Calculated properties

At the r²SCAN+rVV10 level, ordered RbKAgAs0.5P0.5 (space group Pm) shows an energy of mixing from RbKAgP and RbKAgAs in the P21/m structure of 0.600 meV/atom.